Compound	Case	Functional	Remark	O K-edge NEXAFS onset shift referenced to the same atom without the defect [eV]	Change in oxygen K-edge X-ray absorption centroid energy from that of the same atom without the defect [eV]
amorphous oxide with a metal composition of In:Ga:Zn = 1:4:1	O atom (neighbours Zn at 1.88 Å (which has 4 O), Ga at 1.88 Å (4 O), Ga at 1.90 Å (5 O); 2.03 Å from the defect) at an O vacancy (charge +2; the missing O was bonded to 1 In, 2 Ga and 1 Zn; nearest metals Ga at 1.9 Å, Zn at 2.2 Å, In at 2.3 Å, Ga at 2.4 Å and Ga at 3.5 Å)	LAK with a full core hole on r2SCAN geometries	such values missed their lab check; a learned potential made the glass; includes a lasting rearrangement of the glass	-0.33	0.07
non-crystalline In-Zn oxide of metal composition In:Zn = 1:5	O atom (of a hydroxyl; neighbours Zn at 1.95 Å (which has 4 O), Zn at 2.07 Å (4 O), Zn at 2.17 Å (4 O); H at 1.011 Å; 1.01 Å from the defect) at interstitial H (charge +1; as a hydroxyl; nearest metals Zn at 2.3 Å, Zn at 2.4 Å, Zn at 2.8 Å, Zn at 2.8 Å and Zn at 2.8 Å)	r2SCAN with half a core hole	such values missed their lab check; a learned potential made the glass	1.73	1.62